Calculated properties

Crystal, Space group, System, Theory, Remark, Site-projected net spin of p character (PAW sphere) [electrons]
θ-aluminium oxide, -, "F_O-V_O associate, charge 0, spin 1/2, on the O site with 3 Al at a mean 1.83 Å and the O site with 3 Al at a mean 1.79 Å, about C1 symmetry, nucleus: O with 3 Al at 1.75 to 1.89 Å, 3.09 Å from the atom with the most spin", HSE06, -, 0.021
wurtzite ZnO, P63mc, "Ag on Zn's site next to N on O's site, charge +3, spin 1/2, about Cs symmetry, nucleus: O with 1 N at 1.23 Å, 1.23 Å from the atom with the most spin", HSE06, -, 0.287
HfSiO4 (hafnium orthosilicate), I4_1/amd, "Ti_Hf, charge +1, spin 1/2, about C1 symmetry, nucleus: O with 1 Si at 1.67 Å and 1 Hf at 2.13 Å, with the most spin", HSE06, -, 0.556
wurtzite aluminum nitride, -, "Ca_Al-Mg_Al associate, charge 0, spin 1, about Cs symmetry, nucleus: N with 3 Al at 1.92 to 1.94 Å and 1 Ca at 2.22 Å, with the most spin", HSE06, the ground state is unsure, 0.492
alpha-quartz SiO2, P3221, "Al on Si's site next to interstitial Na, charge +1, spin 1/2, about C1 symmetry, nucleus: O with 1 Si at 1.68 Å and 1 Al at 1.81 Å, with the most spin", HSE06, "HSE06, which gave the structure, may spread the hole too far", 0.532
anatase titania, -, "Mg_Ti-H_i associate, charge 0, spin 1/2, about Cs symmetry, nucleus: O with 2 Ti at 2.06 Å and 1 Mg at 2.18 Å, with the most spin", HSE06, this charge is never the stable one, 0.708
HfZrO4 (HZO), Pc, "Al_Zr-W_Hf associate, polar orthorhombic phase, Hf and Zr in alternate (001) planes, charge -2, spin 3/2, about C1 symmetry, nucleus: O with 1 Al at 1.87 Å, 1 W at 2.09 Å and 1 Zr at 2.15 Å, 2.09 Å from the atom with the most spin", HSE06, -, 0.039
monoclinic hafnium dioxide, P2_1/c, "In_Hf-S_O associate, charge 0, spin 1/2, on the O site with 3 Hf at a mean 2.08 Å, about C1 symmetry, nucleus: O with 4 Hf at 2.15 to 2.24 Å, 2.85 Å from the atom with the most spin", HSE06, this charge is never the stable one, 0.029